Simulation summary

PBEsol predicts that the (11-20) surface of HfMoN2 (P-6m2) (8.9 Å film) has an electronic density of states near the Fermi level (within about 0.2 eV) of 0.613 states/eV per atom.

PBEsol predicts that the (0 0 1) surface of hafnium oxide (HfO2) (Pbca) (10.2 Å thick) (remark: doubtful: it includes the strain energy of another functional's geometry) has a γ_surf of 1.78 J/m2.